Simulation summary

DFT (r2SCAN) gives the point defect Zn_In (6-fold site) in CaMg6In4 in P-6m2 (site fraction 1/12) an electronic density of states near the Fermi level (within about 0.4 eV) of 0.324 states/eV per atom.